When the yttrium scandium silver nitride Y2ScAgN (No. 123) is calculated with DFT-r2SCAN, the formation energy per atom is -0.93 eV atom⁻¹.

We ran DFT-r2SCAN on the Mg-Mn-Pd compound MgMnPd2 (No. 123) and found that its formation energy per atom is -0.60 eV atom⁻¹.

When the Sc-Mg-Pt compound ScMg2Pt (No. 63) is calculated with DFT-r2SCAN, the formation energy per atom is -0.69 eV atom⁻¹.

When the Ca-Mg compound CaMg12 (No. 139) is calculated with DFT-r2SCAN, the formation energy per atom is -0.02 eV atom⁻¹.

We ran DFT-r2SCAN on LiSr2La2RuO8 (Imm2) and found that its formation energy per atom is -2.79 eV atom⁻¹.

When Rb3Ac2ScTe6 (C2/m) is calculated with r2SCAN+rVV10, the formation energy per atom is -1.64 eV atom⁻¹.

When the cesium europium zinc selenide CsEuZnSe3 (No. 63) is calculated with r2SCAN+rVV10, the formation energy per atom is -1.49 eV atom⁻¹.

When the Sc-Ta-Ag compound ScTaAg (No. 129) is calculated with DFT-r2SCAN, the formation energy per atom is -0.09 eV atom⁻¹.

We ran r2SCAN+U+rVV10 on the potassium manganese indium chloride K3Mn2InCl9 (No. 164) and found that its formation energy per atom is -1.75 eV atom⁻¹.

We ran DFT-r2SCAN on the Ba-Rh-Sn compound BaRh2Sn3 (No. 63) and found that its formation energy per atom is -0.57 eV atom⁻¹.

When the V-Fe-Pt compound VFe4Pt (No. 216) is calculated with DFT-r2SCAN, the formation energy per atom is -0.16 eV atom⁻¹.

We ran DFT-r2SCAN on MoRh2B4 (Immm) and found that its formation energy per atom is -0.38 eV atom⁻¹.

We ran DFT-r2SCAN on the Rh-Ir-Pd compound Rh2IrPd (No. 166) and found that its formation energy per atom is 0.02 eV atom⁻¹.

We ran r2SCAN+rVV10 on the sodium cadmium indium chloride NaCdInCl4 (No. 11) and found that its formation energy per atom is -1.42 eV atom⁻¹.

When the Ni-Rh-Cu compound NiRhCu (No. 156) is calculated with DFT-r2SCAN, the formation energy per atom is 0.06 eV atom⁻¹.

We ran DFT-r2SCAN on Ba5In (C2/m) and found that its formation energy per atom is -0.21 eV atom⁻¹.